Compound  Space group  Theory  Remark  Result
Ho2Yb7O10  No. 63  r²SCAN  4f levels left out  computed band gap 0.00 eV
InSiTe3  No. 162  r²SCAN+rVV10  -  density 5.58 g/cm³; energy above competing phases -53 meV/atom; cohesive energy 3.29 eV/atom